First-principles data

AsSbSe$_2$Y$_4$ in P2/m, #10, germanium replacing arsenic, 1 in 4 by BEEF-vdW (remark: doubtful: it includes the strain energy of another functional's geometry) => substitution energy 0.95 eV
Al$_4$Cu$_3$La$_2$Pt in C222, #21, tin replacing aluminum (site 2 of 3), 1 in 12 by HSE06 => substitution energy -0.33 eV